Simulation summary

Formula, Symmetry, Case, Functional, Result
ZnGeSi2N4, I-4, at 3 GPa, DFT-PBEsol, unit-cell edge length a 4.668 Å; lattice constant c 8.072 Å; crystallographic density Dx 4.724 g/cm3; ⟨dNN⟩ 1.847 Å; shortest Ge–neighbor distance in the first coordination shell 2.239 Å; longest Ge bond length in the first coordination shell 2.239 Å
Ge2 Pd1 Pt1, "P2_1/m, No. 11", -3% uniaxial deformation along [010], DFT-PBEsol, unit-cell edge length a 5.816 Å; unit-cell edge length b 3.535 Å; lattice constant c 6.196 Å; crystallographic density Dx 11.65 g/cm3; ⟨dNN⟩ 2.492 Å; shortest Pd–neighbor distance in the first coordination shell 2.486 Å
ordered Cd0.25Zn0.75Se0.5Te0.5, "Pm, No. 6", under an applied pressure of 1.5 GPa, DFT-r2SCAN, unit-cell edge length a 5.911 Å; unit-cell edge length b 4.187 Å; lattice constant c 8.482 Å; crystallographic density Dx 5.709 g/cm3; ⟨dNN⟩ 2.514 Å; shortest Zn–neighbor distance in the first coordination shell 2.445 Å
Al3 Cr1 Fe2, "R32, No. 155", -, DFT-PBE, unit-cell edge length a 4.662 Å; lattice constant c 24.63 Å
ordered Cd0.1Zn0.9, "Amm2, No. 38", biaxially strained by +1.5% in the (001) plane, DFT-r2SCAN, unit-cell edge length a 4.511 Å; unit-cell edge length b 2.818 Å; lattice constant c 23.84 Å; crystallographic density Dx 7.679 g/cm3; ⟨dNN⟩ 2.701 Å; shortest Zn–neighbor distance in the first coordination shell 2.674 Å
Re1 S4 Sn1, "P2/m, No. 10", under an applied pressure of 2 GPa, r2SCAN+rVV10, unit-cell edge length a 5.360 Å; unit-cell edge length b 3.361 Å; lattice constant c 6.452 Å; crystallographic density Dx 6.197 g/cm3; ⟨dNN⟩ 2.411 Å; shortest Sn–neighbor distance in the first coordination shell 2.581 Å
F3 Li1 O2 V2, "Cc, No. 9", -, PBE+U, unit-cell edge length a 10.67 Å; unit-cell edge length b 5.143 Å; lattice constant c 7.145 Å; interaxial angle β in the conventional cell 110.8 deg
half-Heusler NiZnSb, -, +1% uniaxial deformation along [111], DFT-PBEsol, unit-cell edge length a 5.854 Å; crystallographic density Dx 8.139 g/cm3; ⟨dNN⟩ 2.532 Å; shortest Ni–neighbor distance in the first coordination shell 2.531 Å; longest Ni bond length in the first coordination shell 2.547 Å; mean transverse normal strain -0.334 %